HSE06 hybrid DFT predicts that phosphorus replacing nitrogen (P_N) in gallium mononitride (charge +1, spin 1/2, about C1 symmetry, nucleus: Ga with 3 N at 1.92 to 1.93 Å and 1 P at 2.23 Å, 2.23 Å from the atom with the most spin) (remark: the isotropic part lacks core polarization) has an isotropic ⁶⁹Ga hyperfine coupling a of -53.5 MHz and an axial ⁶⁹Ga hyperfine coupling b (A∥ = a + 2b) of 1.24 MHz.